ScNbGa2Sb2 (Amm2) by MACE-MPA-0 (machine-learned potential) => formation energy per atom -0.3 eV atom⁻¹
Pb2GeSiO8 (C2/m) by LDA => formation energy per atom -1.7 eV atom⁻¹
HfWN2 (P-6) by GGA-PBEsol (remark: doubtful: it includes the strain energy of another functional's geometry) => formation energy per atom -1.2 eV atom⁻¹
HfZrC2 (R-3m) by GGA-PBEsol => formation energy per atom -1.0 eV atom⁻¹
In4SiGe3O14 (R-3m) by SevenNet-0+D3(BJ) (machine-learned potential) => formation energy per atom -1.9 eV atom⁻¹
TiS2 (P-3m1) by LDA (remark: doubtful: it includes the strain energy of another functional's geometry) => formation energy per atom -1.5 eV atom⁻¹; vs lab value: formation enthalpy -407.1 kJ/mol (hexagonal, 298 K)
Ca6SiGeN2 (Fm-3m) by PET-OMat-S (machine-learned potential) => formation energy per atom -0.7 eV atom⁻¹
Mg2Ga3AlO8 (Cm) by GGA-PBE => formation energy per atom -2.3 eV atom⁻¹
alpha-quartz GeO2 by GGA-PBE => formation energy per atom -1.6 eV atom⁻¹; vs lab value: formation enthalpy -131.7 kcal/mol, or -1.904 eV/atom (quartz type)
InGaPAs (R3m) by PET-OMat-S (machine-learned potential) => formation energy per atom -0.2 eV atom⁻¹
InGaAl2O6 (Pm) by MACE-MPA-0 (machine-learned potential) => formation energy per atom -2.4 eV atom⁻¹
SnSiGe2 (Pmn2_1) by GGA-PBEsol => formation energy per atom 0.0 eV atom⁻¹
In2GaAl2As5 (R3m) by LDA (remark: doubtful: it includes the strain energy of another functional's geometry) => formation energy per atom -0.3 eV atom⁻¹
ZrP2 (Pnma) by GGA-PBEsol => formation energy per atom -1.1 eV atom⁻¹
rock salt SnAs by RPBE+D3 (remark: doubtful: it includes the strain energy of another functional's geometry) => formation energy per atom -0.1 eV atom⁻¹
Ta3NbV2N6 (P-6) by GGA-PBE => formation energy per atom -1.1 eV atom⁻¹
AgCuAs2S2 (Pmn21) by PET-OMat-S (machine-learned potential) => formation energy per atom -0.1 eV atom⁻¹
Cu2TlS2 (I4/mmm) by GGA-PBEsol => formation energy per atom -0.3 eV atom⁻¹
CsRbH4P2O8 (Pm) by AM05 => formation energy per atom -1.9 eV atom⁻¹
TaIrTe4 (Pmn21) by PBE+D3(BJ) => formation energy per atom -0.3 eV atom⁻¹
InSbTeSe2, sheet by GGA-PBEsol => formation energy per atom -0.3 eV atom⁻¹
rhombohedral Al4C3 by PET-OMAD-S (machine-learned potential) => formation energy per atom -0.1 eV atom⁻¹; vs lab value: formation enthalpy -208.8 kJ/mol (298.15 K)
ScGaO3 (Pnma) by LDA (remark: doubtful: it includes the strain energy of another functional's geometry) => formation energy per atom -3.0 eV atom⁻¹
ZrGeO4 (I4_1/a) by GGA-PBEsol (remark: doubtful) => formation energy per atom -2.7 eV atom⁻¹